Computed values

Q: What does ωB97M-V//ωB97X-D3(BJ) give for the gas-phase dissociative electron attachment e⁻ + Ru(CO)(PMe3) → Ru(PMe3)⁻ + CO (remark: not checked against measurements; far from the other functionals; a ground state's spin is unsure; spin-contaminated)?
A: The thermochemical onset at 0 K is 1.62 eV.

Q: What does CCSD(T)//ωB97X-D3(BJ) give for dissociative electron ionisation of an isolated InOF molecule giving neutral InO, F⁺ and 2 outgoing electrons (remark: not checked against measurements)?
A: The thermochemical onset at 0 K is 21.44 eV.

Q: What does PBE0-D3(BJ)//ωB97X-D3(BJ) give for the gas-phase dissociative electron attachment e⁻ + AgCl(PH3) → Ag(PH3) + Cl⁻ (remark: not checked against measurements)?
A: The thermochemical onset at 0 K is 0.74 eV.

Q: What does r²SCAN-D4//ωB97X-D3(BJ) give for the gas-phase dissociative electron attachment e⁻ + In(O)H → InO⁻ + H (remark: not checked against measurements)?
A: The thermochemical onset at 0 K is 0.29 eV.